Calculated properties

monoclinic HfO2 (space group P21/c), Sn on Hf's site next to Y on Hf's site, charge -1 / r²SCAN (remark: such values missed their lab check, which had only other elements) / Hf 4f initial-state CLS (binding-energy scale, perfect-crystal reference) of one atom at a distance of 2.8 Å from the defect centre: -0.40 eV / Hf 4f initial-state CLS (binding-energy scale, perfect-crystal reference) of one atom at a distance of 3.1 Å from the defect centre: -0.23 eV